Simulation summary

Compound; Symmetry; Case; Method; Remark; Substitutional energy [eV]
ordered InAs0.2Sb0.8; #82; tin-for-antimony substitution (Sn_Sb), 1 in 12; GAM; doubtful; 0.9
Cl2H12Sr7; #174; sodium-for-strontium substitution (Na_Sr) (3-fold site), 1 in 14; DFT-r2SCAN; -; 3.9